Computed values

Calculations on a neutral O interstitial in α-quartz SiO2 (space group P3121) (27-atom cell, O-rich) with r2SCAN (remark: doubtful: it includes the strain energy of another functional's geometry) yield an energy of formation of 2.19 eV.

Calculations on the neutral Se self-interstitial (Se_i) in rock-salt SrSe (space group Fm-3m, #225) (Se-rich case, periodic cell with 32 atoms) with TPSS (remark: doubtful: it includes the strain energy of another functional's geometry) yield an energy of formation of 2.07 eV.

Calculations on a neutral vacancy on the O sublattice (V_O) (site 5 of 6) in ordered Hf0.75Zr0.25O2 (space group Pmm2, #25) (pure-element reservoirs, 24-atom supercell) with MACE-MPA-0+D3(BJ) (machine-learned potential) yield an energy of formation of 6.06 eV.

With LDA, we obtain for a neutral vacancy on the O sublattice (V_O) (next to 1 Zr) in ordered PbZr0.5Ti0.5O3 (space group P4mm, #99) (pure-element reservoirs, 30-atom supercell) (remark: doubtful: it includes the strain energy of another functional's geometry) an energy of formation of 5.35 eV.

With PET-OMat-S (machine-learned potential), we obtain for a neutral Te-on-Se antisite defect (Te_Se) (6-fold site) in Bi2 Ge1 Se2 Te2 (space group R3m, #160) (pure-element reservoirs, 28-atom supercell) (remark: doubtful: it includes the strain energy of another functional's geometry) an energy of formation of 0.53 eV.

With PET-MAD-S 1.6+D3(BJ) (machine-learned potential), we obtain for a neutral vacancy on the Te sublattice (V_Te) (site 1 of 3) in ordered Bi2Se1.5Te1.5 (space group Cm, #8) (pure-element reservoirs, 30-atom supercell) an energy of formation of 1.86 eV.

With PBEsol, we obtain for a neutral S-on-Hg antisite defect (S_Hg) in Cd2 Hg1 S3 (space group I-4m2, #119) (in-plane strain: +1% biaxial, plane: (001), cell size: 30 atoms, μi = μi(pure element)) an energy of formation of 2.20 eV.

With r2SCAN, we obtain for a neutral As-on-Ga antisite defect (As_Ga) in As1 Ga1 (As-rich case, periodic cell with 32 atoms) (remark: doubtful: it includes the strain energy of another functional's geometry) an energy of formation of 1.39 eV.

With PBE+D3(BJ), we obtain for a neutral H interstitial in Mo2SSe3 (space group P3m1) (24-atom cell, from the pure elements) an energy of formation of 0.94 eV.

Calculations on a neutral Si interstitial in fluorite-type CoSi2 (space group Fm-3m) (24-atom cell, Co-rich) with PBE yield an energy of formation of 2.82 eV.

With PBE+D3(BJ), we obtain for a neutral lattice vacancy (V_Al) in hcp Al (space group P63/mmc, #194) (pure-element reservoirs, 36-atom supercell) (remark: doubtful: it includes the strain energy of another functional's geometry) an energy of formation of 0.81 eV. Measurements on Al (Fm-3m) find a vacancy formation energy of 0.7 eV (approximate value).

With PBEsol, we obtain for a neutral vacancy on the Se sublattice (V_Se) in rhombohedral GeSe (Ge-rich case, periodic cell with 32 atoms) an energy of formation of 1.65 eV.

Calculations on a neutral As vacancy (site 1 of 2) in Al4PSbAs2 (space group I-4) (32-atom cell, from the pure elements) with PBEsol yield an energy of formation of 3.60 eV.

Calculations on the neutral N self-interstitial (N_i) in rock-salt ZrN (N-rich case, periodic cell with 32 atoms) with r2SCAN yield an energy of formation of 2.61 eV.

With PBE, we obtain for a neutral vacancy on the Nb sublattice (V_Nb) in Mo1 Nb1 Se4 (space group P-6m2, #187) (pure-element reservoirs, 24-atom supercell) (remark: doubtful: it includes the strain energy of another functional's geometry) an energy of formation of 4.05 eV.

Calculations on a neutral C-on-Si antisite (site 7 of 7) in CSi7 (space group P1) (under -0.75% of biaxial strain in the (001) plane (on the ordered crystal's own axes), 32-atom cell, C-rich) with PBEsol yield an energy of formation of 1.55 eV.

Calculations on a neutral vacancy on the Ge sublattice (V_Ge) (next to 2 Si and 2 Sn) in ordered Sn0.125Si0.375Ge0.5 (space group I212121, #24) (pure-element reservoirs, 32-atom supercell) with PET-MAD-S 1.6 (machine-learned potential) yield an energy of formation of 2.22 eV.

With PBEsol, we obtain for a neutral Si-on-Ge antisite defect (Si_Ge) in ordered WGe0.5Si1.5 (space group P2/m, #10) (pure-element reservoirs, 24-atom supercell) an energy of formation of -0.69 eV.

With LDA, we obtain for a neutral O interstitial in Si (space group I41/amd) (under +1% of biaxial strain in the (001) plane, 32-atom cell, from the pure elements) (remark: doubtful: it includes the strain energy of another functional's geometry) an energy of formation of -3.34 eV.

With PBE+D3(BJ), we obtain for a neutral S-on-Ga antisite defect (S_Ga) in ordered In0.5Ga0.5S (space group P-3m1, #164) (in-plane strain: +0.75% biaxial, plane: (0001), cell size: 32 atoms, μi = μi(pure element)) (remark: doubtful) an energy of formation of 2.47 eV.

With PBE, we obtain for a neutral P-on-In antisite in zinc-blende InP (space group F-43m) (32-atom cell, In-rich) an energy of formation of 2.79 eV.

Calculations on a neutral lattice vacancy (V_Ti) in hexagonal close-packed Ti (pure-element reservoirs, 36-atom supercell) with PBE yield an energy of formation of 2.06 eV. Experiment gives Ti (P63/mmc) a vacancy formation energy of 1.27 eV.

Calculations on a neutral vacancy on the Sn sublattice (V_Sn) in S4 Sn1 Sr2 (space group Ama2, #40) (pure-element reservoirs, 28-atom supercell) with PBEsol yield an energy of formation of 3.39 eV.

Calculations on a neutral vacancy on the Si sublattice (V_Si) (next to 1 Co, 3 Ni and 1 Si) in Co1 Hf1 Ni1 Si2 (space group C2/m, #12) (pure-element reservoirs, 30-atom supercell) with PET-OMat-S (machine-learned potential) yield an energy of formation of 2.51 eV.